{"compound": "Fm-3m Yb(100) on P21/m HfS3(001)", "method": "r2SCAN+rVV10", "remark": "this method failed a lab check: work of separation", "work of interfacial separation [J m⁻²]": 2.22}